At the r2SCAN level, monoclinic Y2IrGe (space group P21/m) shows a net magnetization of 0.00 Bohr magnetons per atom.
At the r²SCAN+rVV10 level, zinc blende indium monophosphide shows a net magnetization of 0.00 Bohr magnetons per atom.